First-principles data

Task: estimate the transition-state theory on HSE06-D3(BJ)//r²SCAN+rVV10 result for the reaction [C4H10O3P]* + Ru(chd)(CO)3 → [C4H10O3P]Ru(chd)(CO)2* + CO (Ru(chd)(CO)3 = tricarbonyl(1,3-cyclohexadiene)ruthenium) at a full inhibitor layer of butylphosphonic acid (bound by BuPO3H2 + OH* → PC4H10O3* + H2O; 0.7 per nm²) on methylated amorphous SiO2 (a model of SiOCH), with 2.8 Si-CH3 and 1.4 OH per nm² (1.45 nm² cell, gas at 10 Pa) (remark: not checked against measurements; an unconfirmed saddle; one patch of a glass that a learned potential made; the slab may have a lower form; with estimated vibrations).
Answer: log10 of the net rate per site in s⁻¹, ignoring competing reactions (150 °C) -25.3, log10 of the net rate per site in s⁻¹, ignoring competing reactions (250 °C) -20.9 and log10 of the net rate per site in s⁻¹, ignoring competing reactions (350 °C) -18.0